{"compound": "KRbHfCl6", "space_group": "F-43m", "method": "PBEsol", "remark": "doubtful", "hole mass (harmonic mean over directions) [m_e]": 1.436}
{"compound": "hexagonal actinium mononitride (AcN)", "space_group": "#186", "method": "PBEsol", "computed band gap [eV]": 0.0}
{"compound": "zinc-blende InP", "space_group": "F-43m", "experiment": "band gap = 1.34 eV (zincblende, 300 K, direct)", "method": "HSE06", "computed band gap [eV]": 1.3}
{"compound": "monoclinic CSi3", "space_group": "#10", "method": "PBE", "density [g/cm³]": 2.639, "mean distance to the nearest neighbour [Å]": 1.959, "lattice constant a [Å]": 5.847, "lattice constant b [Å]": 3.408, "lattice constant c [Å]": 6.082, "β of the conventional cell [°]": 91.72}
{"compound": "AuPd", "system": "(110) slab, ~10 Å slab cut parallel to {100} of the cubic parent structure, with Ag occupying the outermost Au sites", "method": "PBEsol", "remark": "doubtful", "density of states within about 0.2 eV of the Fermi level [states/eV per atom]": 0.786}
{"compound": "tetragonal Ta2HfC3 (001)", "space_group": "#139", "system": "6.7 Å thick film", "method": "PBE", "work function [eV]": 3.6}
{"compound": "CuPt-ordered Ga0.5Al0.5As (11-20)", "system": "16.1 Å thick film", "method": "PBEsol", "ionization potential [eV]": 5.1}
{"compound": "orthorhombic ordered Ga0.5Al0.5Sb (010)", "space_group": "#26", "system": "15.2 Å thick film", "method": "PBE", "surface energy [J/m²]": 0.5}
{"compound": "tetragonal tin ditelluride (SnTe2)", "space_group": "#141", "system": "neutral missing Te atom, 24 atoms/cell", "method": "PBEsol", "mean outward shift of the defect site's first shell of neighbours [Å]": 0.176, "largest shift of a host atom [Å]": 0.299}
{"compound": "tetragonal In2NiCo", "space_group": "#123", "system": "Al-on-Ni substitution, 25% Al doping", "method": "PBEsol", "density of states within about 0.4 eV of the Fermi level [states/eV per atom]": 0.573, "spin polarisation near the Fermi level [%]": -23.67, "net spin moment of the cell [μB]": 2.25, "largest spin moment on one atom [μB]": 0.691}
{"compound": "monoclinic Sn3S2Se4", "space_group": "#8", "system": "2D sheet, 2-layer slab", "method": "PBEsol+D3", "remark": "doubtful", "ionization potential [eV]": 5.9}
{"compound": "cubic rubidium fluoride (RbF)", "space_group": "#225", "system": "(001) slab, 13.7 Å thick film", "method": "PBEsol", "ionization potential [eV]": 5.4}